DFT results

Formula	Space group	Case	Theory	Remark	Result
β-gallium sesquioxide	C2/m, #12	interstitial nitrogen diffusion, path: the lowest for long-range travel along one line, charge +3	HSE06	not checked against measurements	migration barrier Em 0.61 eV
Cu	Fm-3m	Cu vacancy, in a larger cell of 256 sites	PBEsol	the same calculation in r2SCAN missed its lab check on diffusion in compounds, but not in pure metals	migration barrier Em 0.82 eV
hcp Co	P63/mmc	B migration by the interstitial mechanism, path: the lowest for long-range travel within one plane	RPBE	-	migration barrier Em 0.92 eV
cubic Mo (molybdenum)	Im-3m, #229	vacancy-mediated silver diffusion, replacing molybdenum, with a molybdenum-site vacancy as its partner	optB86b-vdW on r2SCAN geometries	not checked against measurements	3D migration barrier 1.20 eV; highest transition-state energy among the impurity hops, referenced to the ground-state impurity–vacancy complex 0.51 eV; solute–vacancy binding energy (positive = attractive) 0.50 eV
GaAs (gallium monoarsenide)	-	interstitial fluorine diffusion, path: the lowest for long-range travel, charge -1	r2SCAN	-	migration barrier Em 1.05 eV
orthorhombic ZrSi2 (zirconium disilicide)	Cmcm, #63	silicon self-interstitial	PBEsol	the same calculation in r2SCAN missed its lab check on diffusion in compounds	a-axis diffusion barrier 0.89 eV; total activation enthalpy of diffusion along [100], ΔHf + ΔHm, at stoichiometry and 300 °C 3.82 eV; migration energy Em (∥ b) 1.25 eV; b-axis diffusion activation energy, E_f + Em, stoichiometric crystal at 300 °C 4.18 eV; activation energy for migration along [001] 0.93 eV; c-axis diffusion activation energy Q, E_f + Em, stoichiometric composition at 300 °C 3.86 eV
wurtzite ZnO	P63mc	F migration by the interstitial mechanism, path: the lowest for long-range travel within one plane, charge -1	r2SCAN	not checked against measurements	migration barrier Em 0.69 eV
cubic TaC (tantalum(IV) carbide)	Fm-3m, #225	interstitial nickel diffusion	HSE06 on r2SCAN geometries	not checked against measurements; a hybrid on so coarse a k-mesh is unreliable in a metal	3D migration barrier 2.64 eV
diffusion of the pair of substitutional As and a vacancy on Si sites along the Σ13 (510)[001] symmetric tilt grain boundary in diamond-cubic Si	-	with charge 0	PBEsol	not checked against measurements; a lower path may exist	migration energy along [1-50] 2.20 eV; minimum migration barrier over directions, relative to the bulk value 1.23 eV; migration barrier in the easiest direction minus the bulk's, plus the segregation energy 0.06 eV
cubic C (carbon)	Fd-3m, #227	interstitial potassium diffusion, path: the lowest for long-range travel, charge +1	r2SCAN	-	migration barrier Em 2.39 eV
tetragonal Mo2N (dimolybdenum nitride)	I41/amd, #141	interstitial silicon diffusion	r2SCAN	not checked against measurements; the host's order may not be its lowest; the perfect host can distort, which makes this less sure; a lower, rearranged form of the interstitial may be missing; a lower, disordered structure isn't counted	activation energy for migration within the (001) plane 1.71 eV; 3D migration barrier 2.23 eV; solution energy at the highest saddle point, relative to bulk Si 5.00 eV
trigonal Nb2N (niobium subnitride)	P-31m, #162	interstitial molybdenum diffusion	PBEsol on r2SCAN geometries	not checked against measurements; a lower, disordered structure isn't counted	activation energy for migration within the (001) plane 1.28 eV; 3D migration barrier 1.47 eV; solution energy at the highest saddle point, relative to bulk Mo 7.99 eV
hexagonal NbN (niobium(III) nitride)	P-6m2, #187	vacancy-mediated tungsten diffusion, replacing niobium, with a niobium-site vacancy as its partner	PBEsol on r2SCAN geometries	not checked against measurements; activation energies built on it missed their lab check	migration energy along [001] 3.30 eV; upper limit on the migration energy for diffusion in all three dimensions 4.03 eV; highest transition-state energy among the impurity hops, referenced to the ground-state impurity–vacancy complex 2.03 eV
hexagonal VN (vanadium(III) nitride)	P-6m2, #187	vacancy-mediated aluminum diffusion, replacing vanadium, with a vanadium-site vacancy as its partner	optB86b-vdW on r2SCAN geometries	not checked against measurements; a structure wasn't relaxed in its final electronic state; activation energies built on it missed their lab check	activation energy for migration within the (001) plane 2.63 eV; upper limit on the migration energy for diffusion in all three dimensions 3.08 eV; highest transition-state energy among the impurity hops, referenced to the ground-state impurity–vacancy complex 1.27 eV
trigonal Ni2Al3	P-3m1, #164	nickel self-interstitial	r2SCAN	this method missed its lab check on diffusion in compounds; a lower path may exist	activation energy for migration along [001] 5.21 eV; c-axis diffusion activation energy Q, E_f + Em, stoichiometric composition at 300 °C 5.77 eV
diffusion of the Al vacancy in bulk corundum Al2O3	-	with charge -3	PBEsol	not checked against measurements; no finite-size charge correction	migration activation energy 2.13 eV
baddeleyite (zirconium(IV) oxide)	-	diffusion of the C_O-V_O complex, path: the lowest for long-range travel along one line, charge 0	PBEsol	not checked against measurements	migration barrier Em 2.60 eV; pressure derivative of the migration barrier, dE_m/dP 13.2 Å³; rate of change of the diffusion barrier with equibiaxial tensile strain in the (001) plane 41 meV/%; strain sensitivity of the diffusion (migration) barrier, ∂Em/∂ε, uniaxial stress along [100], tension positive -185 meV/%
Ti5Si3	P63/mcm	Ti migration by the vacancy mechanism, self-diffusion	PBEsol on r2SCAN geometries	not checked against measurements; activation energies built on it missed their lab check	migration energy along [001] 2.88 eV; upper limit on the migration energy for diffusion in all three dimensions 3.04 eV
Ru	P63/mmc	Al migration by the vacancy mechanism, on Ru's site, paired with a vacancy of Ru	r2SCAN	not checked against measurements	3D migration barrier 2.10 eV; highest transition-state energy among the impurity hops, referenced to the ground-state impurity–vacancy complex 0.89 eV; solute–vacancy binding energy (positive = attractive) 0.22 eV
ZnTe (zinc telluride)	-	interstitial hydrogen diffusion, path: the lowest for long-range travel, charge +1	HSE06	not checked against measurements	migration barrier Em 0.54 eV
Ir (iridium)	-	diffusion of the Al_Ir-V_Ir complex, path: the lowest for long-range travel	RPBE	-	migration barrier Em 2.25 eV
adsorbed Rh atom on fcc-Rh(111)	-	bigger slab supercell, 150 atomic sites, without reconstruction	PBEsol	the same calculation in r2SCAN missed its lab check	diffusion barrier Em 0.21 eV
diffusion of the interstitial O in bulk CsCl-type RuAl	-	-	RPBE	not checked against measurements	migration activation energy 1.26 eV
cubic Mo3Al	Pm-3n, #223	molybdenum self-interstitial	RPBE	the same calculation in r2SCAN missed its lab check on diffusion in compounds	migration barrier Em 0.34 eV; diffusion activation energy Q, E_f + Em, stoichiometric composition at 300 °C 7.45 eV